Simulation summary

Crystal & Symmetry & Case & Functional & Result \\
\hline
NiLa$_{4}$Li(511) slab & F-43m, no. 216 & without spin polarization & r²SCAN & surface energy γ 0.80 J/m² \\
Al$_{2}$TiGe(112) slab & I4/mmm, no. 139 & slab: large & BEEF-vdW, on RPBE's structures & energy of adsorption E$_{ad}$ of hydrogen at the BEEF-vdW level -0.09 eV; energy of adsorption E$_{ad}$ of nitrogen at the BEEF-vdW level -0.79 eV; hydrogen adsorption energy minus nitrogen adsorption energy with the BEEF-vdW functional 0.70 eV \\
K3Sr2NbO6 & Fddd & - & r²SCAN & E$_{f}$ -2.58 eV per atom \\
GaCo$_{2}$Ge & Fm-3m, no. 225 & - & r²SCAN & largest local moment 0.83 μ_B; μ$_{0M}$ 0.36 T; abs((N_↑ − N_↓)/(N_↑ + N_↓)) at E$_{F}$ 27 %; energy of the lowest non-ferromagnetic order relative to the ferromagnetic state 50 meV per magnetic atom \\
SnTi$_{2}$B$_{2}$ & P-6m2, no. 187 & - & r²SCAN & K$_{0}$ 166 GPa \\
BaSrScWO5N & Imm2 & (001) surface & r²SCAN & surface energy γ 1.07 J/m² \\
TlNbO4 & P2/c & (010) surface & r²SCAN & surface energy γ 0.61 J/m² \\
Mo$_{2}$GeC(10-11) slab & P6$_{3}$/mmc, no. 194 & - & r²SCAN & surface energy γ 1.47 J/m² \\